DFT results

crystal, symmetry, system, theory, result
ordered Tl3Te1.5S0.5, C2/m, -, r2SCAN meta-GGA, volumetric mass density 8.09 g cm⁻³; E_hull (compound itself excluded from the hull) 31 meV/atom; E_coh per atom 2.55 eV atom⁻¹
Co16Ge8SrTi7, Fm-3m, -, r2SCAN meta-GGA, ΔH_f -0.37 eV atom⁻¹
BiHf15N8, Imm2, -, r2SCAN meta-GGA, volumetric mass density 13.21 g cm⁻³; E_hull (compound itself excluded from the hull) 202 meV/atom; E_coh per atom 6.84 eV atom⁻¹; Fermi-level density of states 0.49 per eV per atom
tetragonal barium yttrium tantalate, -, neutral O vacancy (VO), r2SCAN meta-GGA, change in net magnetic moment per vacancy 0.00 μ_B
InNZr2 MAX phase, -, (0001) slab, r2SCAN+rVV10, γ_surf 2.08 J/m2
CeCuIr, Imma, -, r2SCAN meta-GGA, ΔH_f -0.54 eV atom⁻¹
Co2FeGe, P4/mmm, -, r2SCAN meta-GGA, G 101 GPa; modulus of elasticity in tension 258 GPa
AlRe2, I4/mmm, (1 0 5) slab, r2SCAN meta-GGA, γ_surf 3.09 J/m2
tricalcium aluminate, I4/mmm, -, HSE06 hybrid DFT, theoretical E_gap 4.21 eV
Co3Hf2Ni4, C2/m, (0 0 1) slab, r2SCAN meta-GGA, adsorption energy of the undissociated H2O molecule with the r²SCAN meta-GGA -0.74 eV
AlPSeZn, R3m, -, DD-RSH-CAM with spin-orbit coupling, theoretical minimum direct energy gap less the fundamental gap with the dielectric-dependent range-separated hybrid DD-RSH-CAM 0.43 eV
PbLa2Te4, I-42d, -, r2SCAN meta-GGA, magnetic moment per atom 0.00 Bohr magnetons per atom
CHf2Si, P63/mmc, (10-10) slab, RPBE, non-dissociative N2 adsorption energy with the RPBE functional -0.58 eV
Ag2Ga2Se3Te, C2, -, r2SCAN meta-GGA, ΔH_f -0.48 eV atom⁻¹
CaZr4(PO4)6, R-3, (0001) surface, "HSE06, as a correction to r2SCAN+rVV10", ionisation potential at the HSE06 level 8.60 eV; hybrid-functional (HSE06) electron affinity at the most stable facet 2.26 eV
Ac3N2, Fddd, -, r2SCAN+D4, magnetic moment per atom 0.16 Bohr magnetons per atom
BaAg2Zn3, P6/mmm, -, r2SCAN meta-GGA, G 21 GPa; modulus of elasticity in tension 57 GPa
CdAsO2Cl, P21/m, -, HSE06 hybrid DFT, theoretical E_gap 3.81 eV
6H-silicon carbide, P63mc, F at an interstitial site (F(i)), the study of a defect in DD-RSH-CAM (with r2SCAN's lattice and size correction), donor level below the CBM (DD-RSH-CAM) 2.01 eV; defect acceptor level above the VBM (DD-RSH-CAM) 1.13 eV; deepest defect level from the nearest band edge (DD-RSH-CAM) 1.13 eV
Cd7Mg8O16Sr, P-1, -, r2SCANh, volume 11.3 A^3/atom
Be2GeN4Si, I-4, substitutional C on the N site (CN), "the study of a defect (r2SCAN, against HSE06's band edges)", E_f(defect) at E_F = (E_V + E_C)/2 for the most favorable chemical potentials 3.22 eV
FeO11V3Zn2, P-1, -, r2SCAN+U, G 40 GPa; modulus of elasticity in tension 109 GPa
Ag2CdSe2SiTe2, C2, Na at an interstitial site (Na(i)), "the study of a defect (r2SCAN+rVV10, against HSE06's band edges)", "E_f(defect) at E_F = (E_V + E_C)/2 for the most favorable chemical potentials 1.12 eV; ΔE_f of the interstitial (E_F at mid-gap, μ of the pure element) -0.81 eV"
Cu4Ge4Sm3, Immm, -, r2SCAN meta-GGA, volume 18.2 A^3/atom